DFT results

[revPBE0] AgCl6MnSc (#149): highest spin magnetic moment among all atomic sites = 4.648 μ_B
[r2SCAN+SOC] ordered Ti0.5Zr0.5TaGe (#107): formation enthalpy = -0.60 eV atom⁻¹
[rSCAN] MgMnPt2 (#47), at 4.5 gigapascals: magnetic moment = 0.00 μ_B/atom
[DFT-PBEsol] zinc carbodiimide (#166): orientationally averaged electronic relative permittivity ε_r,∞ = 5.012, polarization-averaged long-wavelength refractive index = 2.239
[DFT-PBEsol] NiRuW2 (#25), [001] axis strained by +2%, remaining dimensions unchanged (remark: without LO-TO splitting): ω_max(Γ) = 233 cm^-1
[DFT-HSE06] AuCd2AlS4 (I-42m): volume per atom = 23.1 Å3/atom
[DFT-PBEsol] B6P5Sb (#157): reciprocal of the direction-averaged inverse hole effective mass = 0.392 m_e, arithmetic mean of the Voigt and Reuss shear moduli = 145.8 GPa, aggregate Young's modulus Y (VRH) = 334.0 GPa, max. Γ phonon freq. (computed cell) = 827.5 cm^-1, ΔE_mix vs. P63mc BP and P63mc BSb = 43.64 meV per atom, ν_VRH = 0.145
[DFT-r2SCAN] CsF6KTi (#149) (remark: doubtful: two programs disagree under PBEsol): lattice constant c = 5.773 Å
[MACE-MPA-0 (machine-learned potential)] ordered Pd2In0.5Ga0.5Al2 (#12), at 9 gigapascals (remark: without LO-TO splitting): ω_max(Γ) = 357 cm^-1
[PET-MAD-S 1.6 (machine-learned potential)] ordered CuS0.5Te0.5 (#122): arithmetic mean of the Voigt and Reuss shear moduli = 9.27 GPa, aggregate Young's modulus Y (VRH) = 26.75 GPa, elastic stiffness c11 = 83.53 GPa, elastic stiffness c12 = 77.23 GPa, elastic stiffness c13 = 72.28 GPa, elastic stiffness c33 = 91.05 GPa
[DFT-HSE06] AlSbO3 (R3m): calculated band gap = 4.24 eV
[EV93] NaAgNb6O16 (C2) (remark: doubtful): reciprocal of the direction-averaged inverse hole effective mass = 3.586 m_e
[DFT-HSE06] GaPdSn (#216), using the PdAlSn cell parameters: calculated band gap = 0.00 eV
[DFT-HSE06] C4SiTaV2 (#156), at 4.5 gigapascals: frequency of the lowest Γ-point optical mode (negative values denote imaginary frequencies) = 88.12 cm^-1
[PET-OMAD-S (machine-learned potential)] ordered In0.25Ga0.25Al0.5N (#160), (0001) biaxial strain, ε = -2.4%: volume per atom = 11.5 Å3/atom
[DFT-r2SCAN] HfTi2V6Mn3 (Immm), -3.6% biaxial strain in the (001) plane, other dimensions held: calculated band gap = 0.00 eV